First-principles data

I-42d ZnSnP2(100)/I-42d CdSnP2(100) interface, lattice match 2
functional: HSE06
remark: not checked against measurements
valence band offset Ev(ZnSnP2) − Ev(CdSnP2): 0.04 eV
conduction band offset Ec(ZnSnP2) − Ec(CdSnP2): 0.56 eV